Calculated properties

Formula & Space group & Theory & Remark & Energy of formation [eV per atom] \\
\hline
CdLiCsTe$_2$ & I$\bar{4}$m2 & hybrid DFT (HSE06) & - & -1.04 \\
Cu$_{12}$WZn$_2$ & C2/m & hybrid DFT (HSE06) & doubtful: it includes the strain energy of another functional's geometry & 0.18 \\
W$_2$Ta$_3$TiN$_6$ & P3m1 & DFT-PBEsol & - & -1.08 \\
BeZnGe2As4 & I-4 & GAM & - & 0.02 \\
La5Cu4Zn & P4/mmm & PET-OMat-S (machine-learned potential) & - & -0.17 \\
SrIrIn2 & Cmcm & MACE-MPA-0 (machine-learned potential) & - & -0.42 \\
ZrCrCN & R3m & PET-OMat-S (machine-learned potential) & not the ground state & -0.72 \\
Ta4Ru5Co & C2/m & hybrid DFT (HSE06) & doubtful: it includes the strain energy of another functional's geometry & -0.43 \\